When a Zn atom (neighbours O at 1.95, 1.96 and 2.01 Å; H at 1.64 Å; nearest metal Ga at 2.83 Å; 1.64 Å from the defect) at interstitial H (charge -1; as H on metal; nearest metals Zn at 1.7 Å, Ga at 1.7 Å, Ga at 3.1 Å, In at 3.4 Å and In at 3.4 Å) in InGaZnO4 in the amorphous state is calculated with r²SCAN (remark: not checked against measurements; a learned potential made the glass; usually not the lowest form at this charge; includes a lasting rearrangement of the glass; without the cell's charged background, about 0.2 eV higher per unit of positive charge; with the core hole its sign may differ), the initial-state Zn 1s core-level shift (CLS) from the mean Zn binding energy in the defect-free film is 0.36 eV and the Zn 1s binding energy shift in the initial-state approximation, relative to the same atom without the defect is -0.15 eV.